- Sn2Si3GeSe12 (space group P1, No. 1): PET-MAD-S 1.6+D3(BJ) (machine-learned potential) cell volume per atom 27.1 A^3/atom